Cd2Sn2AsSb3 (space group C2), under biaxial strain of -1.5% in the (100) plane
functional: SG4
V/N: 32.1 Å³/atom

NaC9H7O7 (space group P-1), under uniaxial strain of -1.5% in the [001] direction, other dimensions fixed
functional: LDA
remark: doubtful
hole effective mass (harmonic mean over directions): 2.691 m₀

CaB6 (space group Pm-3m), on the lattice of BaB6
functional: PET-MAD-S 1.6 (machine-learned potential)
Voigt–Reuss–Hill shear modulus: 76.00 GPa
Young's modulus E in the Hill approximation: 187.6 GPa
elastic modulus C11: 315.1 GPa
elastic modulus C12: 18.97 GPa
elastic modulus C44: 46.96 GPa
Poisson's ratio from the Hill-averaged bulk and shear moduli: 0.234
observed: unstrained CaB6 (Pm-3m): Young's modulus 451.11 GPa (293 K)

Al2Te3 (aluminium telluride) (space group I4_1md)
functional: BLYP
hole effective mass (harmonic mean over directions): 0.443 m₀

Rb2InBiI6 (space group R3)
functional: r2SCAN
hole effective mass (harmonic mean over directions): 0.169 m₀

Ti4Al3 (space group P6/mmm), +1% uniaxial strain along [11-20]
functional: r2SCAN
V/N: 16.3 Å³/atom

Zn2V3MnO8 (zinc vanadium manganese oxide) (space group R-3m)
functional: PBEsol
calculated band gap: 0.00 eV

Y2CoCrO6 (yttrium cobalt chromium oxide) (space group R-3)
functional: vdW-DF-C09
maximum local spin moment: 2.412 μ_B